We ran DFT-r2SCAN on Cs[B(OH)3]Cl [P3] and found that its formation energy is -1.74 eV per atom.

We ran DFT-PBE on KAuCd4As2 [R-3m] and found that its formation energy is -0.28 eV per atom.

We ran DFT-r2SCAN on Ba2PdSiC6 [P-6m2] and found that its formation energy is -0.33 eV per atom.

When SiAsH [P21/m] is calculated with r2SCAN+rVV10, the formation energy is -0.01 eV per atom.

When K2MgH4 [I4/mmm] is calculated with r2SCAN+rVV10, the formation energy is -0.37 eV per atom.

When Cu2IrO3 [C2/m] is calculated with DFT-r2SCAN, the formation energy is -0.63 eV per atom.

We ran DFT-r2SCAN on D022 VNi3 [I4/mmm] and found that its formation energy is -0.22 eV per atom.

We ran r2SCAN+rVV10 on Na2MgHgSn2 [P4/mmm] and found that its formation energy is -0.21 eV per atom.

When CaMgInP2 [R-3m] is calculated with r2SCAN+rVV10, the formation energy is -0.95 eV per atom.

We ran DFT-r2SCAN on BaLaIn2 [Pmma] and found that its formation energy is -0.60 eV per atom.

We ran DFT-r2SCAN on LiAg2Ga [Fm-3m] and found that its formation energy is -0.19 eV per atom.

When Ba13Sn8Si6As22 [I-42m] is calculated with r2SCAN+rVV10, the formation energy is -0.86 eV per atom.

We ran r2SCAN+rVV10 on Na4CuAgSb2 [C2/m] and found that its formation energy is -0.39 eV per atom.

We ran r2SCAN+rVV10 on metaboric acid (HBO2) [R3] and found that its formation energy is -2.02 eV per atom. In the lab, HBO2 (phase not stated) shows a formation enthalpy of -794.25 kJ/mol (298.15 K).

When MgZnP2 [P4/mmm] is calculated with DFT-PBEsol, the formation energy is -0.03 eV per atom.

When CsTh2Se6 [Immm] is calculated with r2SCAN+rVV10, the formation energy is -1.71 eV per atom.

We ran DFT-r2SCAN on ZrTcSb [I4/mmm] and found that its formation energy is -0.55 eV per atom.

We ran DFT-r2SCAN on NaLiPb2Te3 [R3m] and found that its formation energy is -0.75 eV per atom.

We ran DFT-r2SCAN on Sr3Ga2N2H [I4/mmm] and found that its formation energy is -0.65 eV per atom.

When Rb2PtICl3 [Amm2] is calculated with r2SCAN+rVV10, the formation energy is -1.47 eV per atom.

We ran DFT-r2SCAN on BaPd2AsP [I4/mmm] and found that its formation energy is -0.86 eV per atom.

We ran r2SCAN+rVV10 on Ca2CuPI2 [P63/mmc] and found that its formation energy is -1.38 eV per atom.

We ran DFT-r2SCAN on hafnium trihydride (HfH3) [P63/mmc] and found that its formation energy is -0.37 eV per atom.

We ran DFT-r2SCAN on Li2Pb [I4/mmm] and found that its formation energy is -0.37 eV per atom.